one-shot HSE06 on r²SCAN+rVV10 orbitals and geometries predicts that a freestanding ZrO2 membrane with (101) faces and 6 cation layers, derived from the tetragonal P42/nmc polymorph (indexed on a 3.6 × 3.6 × 5.2 Å cell, with 2 H2O taken up on each face, doped with 2 Al for Zr and 1 O vacancy per 45 Å² cell, dopants in the second cation layer) (remark: not checked against measurements; includes a lasting rearrangement of the host) has a solution energy (taking up corundum and giving off monoclinic ZrO2) of 0.793 eV per Al.